Hg2ZrTe2 (R3m, No. 160) was studied in r2SCAN+rVV10, where its net magnetization equals 0.00 μ_B/atom. Within PBE0, LuCdF5 (Cc, No. 9) is found to have a net magnetization of 0.00 μ_B/atom.